* NaBa3SbS6 (R-3c): r2SCAN+rVV10 zz component of the Na electric-field-gradient tensor in its principal axis system -0.53 ×10²¹ V/m², sodium electric field gradient (EFG) asymmetry parameter 0.00, magnitude of the Na quadrupole coupling constant 1.32 MHz, highest Na NQR frequency 0.662 MHz, zz component of the Ba electric-field-gradient tensor in its principal axis system -7.79 ×10²¹ V/m², barium electric field gradient (EFG) asymmetry parameter 0.15
* yttrium magnesium telluride (Y2MgTe3) (R-3c, no. 167): r2SCAN+rVV10 zz component of the Y electric-field-gradient tensor in its principal axis system -3.75 ×10²¹ V/m², yttrium electric field gradient (EFG) asymmetry parameter 0.00, zz component of the Mg electric-field-gradient tensor in its principal axis system -1.03 ×10²¹ V/m², magnesium electric field gradient (EFG) asymmetry parameter 0.00, magnitude of the Mg quadrupole coupling constant 4.95 MHz, highest Mg NQR frequency 1.48 MHz
* intermetallic MnPt9Al2 (P4/mmm, no. 123): r2SCAN meta-GGA zz component of the Mn electric-field-gradient tensor in its principal axis system 0.10 ×10²¹ V/m², manganese electric field gradient (EFG) asymmetry parameter 0.00, magnitude of the Mn quadrupole coupling constant 0.836 MHz, highest Mn NQR frequency 0.251 MHz, zz component of the Al electric-field-gradient tensor in its principal axis system -0.08 ×10²¹ V/m², aluminum electric field gradient (EFG) asymmetry parameter 0.00
* FeNiPd (C2/m): r2SCAN meta-GGA zz component of the Pd electric-field-gradient tensor in its principal axis system -2.44 ×10²¹ V/m², palladium electric field gradient (EFG) asymmetry parameter 0.92, magnitude of the Pd quadrupole coupling constant 38.9 MHz, highest Pd NQR frequency 10.4 MHz
* HfRh6Ga5 (Cmmm): r2SCAN meta-GGA zz component of the Hf electric-field-gradient tensor in its principal axis system 1.15 ×10²¹ V/m², hafnium electric field gradient (EFG) asymmetry parameter 0.41, magnitude of the Hf quadrupole coupling constant 93.9 MHz, highest Hf NQR frequency 19.8 MHz
* β-SnSe (Cmcm, no. 63): r2SCAN+rVV10 zz component of the Sn electric-field-gradient tensor in its principal axis system -13.8 ×10²¹ V/m², tin electric field gradient (EFG) asymmetry parameter 0.08, zz component of the Se electric-field-gradient tensor in its principal axis system 0.23 ×10²¹ V/m², selenium electric field gradient (EFG) asymmetry parameter 0.42
* SnPdRhSrSb (P4/nmm, no. 129): r2SCAN meta-GGA zz component of the Sr electric-field-gradient tensor in its principal axis system 1.65 ×10²¹ V/m², strontium electric field gradient (EFG) asymmetry parameter 0.00, magnitude of the Sr quadrupole coupling constant 12.2 MHz, highest Sr NQR frequency 2.03 MHz, zz component of the Rh electric-field-gradient tensor in its principal axis system -0.32 ×10²¹ V/m², rhodium electric field gradient (EFG) asymmetry parameter 0.00
* BaGeS3 (P21/c): r2SCAN+rVV10 zz component of the Ba electric-field-gradient tensor in its principal axis system 4.96 ×10²¹ V/m², barium electric field gradient (EFG) asymmetry parameter 0.40, magnitude of the Ba quadrupole coupling constant 28.3 MHz, highest Ba NQR frequency 14.5 MHz, zz component of the Ge electric-field-gradient tensor in its principal axis system -9.39 ×10²¹ V/m², germanium electric field gradient (EFG) asymmetry parameter 0.81
* RhCrAsO6 (P-31c, no. 163): r2SCAN+U zz component of the Cr electric-field-gradient tensor in its principal axis system 1.88 ×10²¹ V/m², chromium electric field gradient (EFG) asymmetry parameter 0.00, magnitude of the Cr quadrupole coupling constant 6.83 MHz, highest Cr NQR frequency 3.42 MHz, zz component of the Rh electric-field-gradient tensor in its principal axis system 3.72 ×10²¹ V/m², rhodium electric field gradient (EFG) asymmetry parameter 0.00
* strontium platinum gallium germanide (Sr2PtGa4Ge3) (P-4m2, no. 115): r2SCAN meta-GGA zz component of the Sr electric-field-gradient tensor in its principal axis system 2.36 ×10²¹ V/m², strontium electric field gradient (EFG) asymmetry parameter 0.68, magnitude of the Sr quadrupole coupling constant 17.4 MHz, highest Sr NQR frequency 2.78 MHz
* La2AlGe2 (C2/m): r2SCAN meta-GGA zz component of the Al electric-field-gradient tensor in its principal axis system -1.36 ×10²¹ V/m², aluminum electric field gradient (EFG) asymmetry parameter 0.59, magnitude of the Al quadrupole coupling constant 4.83 MHz, highest Al NQR frequency 1.37 MHz
* fluorapatite (Ca5P3O12F): r2SCAN meta-GGA zz component of the P electric-field-gradient tensor in its principal axis system 0.33 ×10²¹ V/m², phosphorus electric field gradient (EFG) asymmetry parameter 0.79, zz component of the F electric-field-gradient tensor in its principal axis system -1.86 ×10²¹ V/m², fluorine electric field gradient (EFG) asymmetry parameter 0.00